Computed values

Calculations on Ta5Nb2 (P6/mmm) with r2SCAN meta-GGA yield a magnetic moment of 0.00 μ_B/atom.
With r2SCAN meta-GGA, we obtain for Lu₂Ir₅InB₂ (Cmmm) a magnetic moment of 0.00 μ_B/atom.
With r2SCAN meta-GGA, we obtain for Na₄ReO₅ (P-1) a magnetic moment of 0.00 μ_B/atom.
With r2SCAN meta-GGA, we obtain for CuGa₆AsS₅ (P31m) a magnetic moment of 0.00 μ_B/atom.